DFT results

Pb₂AlNbO₆ (Fm3̄m, cubic), +2.4% uniaxial strain along [110] by HSE06 → theoretical E_g^dir 3.472 eV, hole effective mass (harmonic mean over directions) 0.406 m₀, ΔE vs. the undeformed cell 5.194 meV atom⁻¹, uniaxial stress σ (positive in tension) 5.973 GPa
HgSe (P3221), +2.4% uniaxial strain along [1-100] by mBJ → theoretical E_g^dir 1.921 eV [expt.: unstrained HgSe (F-43m): band gap = 0.0 eV (zero-gap material)]
Cd₃Pb₂Se₃TeS (Cm, monoclinic) by LDA → theoretical E_g^dir 1.197 eV
MgAg₂SnS₄ (I4̄2m, tetragonal) by r2SCAN → theoretical E_g^dir 0.967 eV
Ba₂GaNbO₆ (P4/mmm, tetragonal), -2.4% uniaxial strain along [100] by r2SCAN+D3(BJ)-ATM → theoretical E_g^dir 1.532 eV
BaTeH6 (C2) by AM05 → theoretical E_g^dir 1.494 eV
C₈H₂Cl₄O₄ (C2/m, monoclinic) by GW (G₀W₀@PBEsol) → theoretical E_g^dir 6.012 eV
Bi₂YS₄Cl (C2/m, monoclinic), at 1 GPa by HSE06 → theoretical E_g^dir 2.790 eV